Computed values

Formula & Case & Method & Remark & E_LUMO of the reacted slab (E_vac = 0, any gas product removed) [eV] \\
\hline
H/Si(100)-(2×1) with H-Si-Si-H dimers & etch step (*O)(*Si)(*SiH)SiF + HF(g) + H2O(g) → (*Si)(*SiH)SiF2···*OH + H2O(g) (HF adding across the Si-O back bond, with H2O as the proton's relay; O inserted in one of its back bonds), A_cell = 1.18 nm² & HSE06-D3(BJ)//r2SCAN+rVV10 & its k-points omit Γ, so the gap may be too wide & -3.62 \\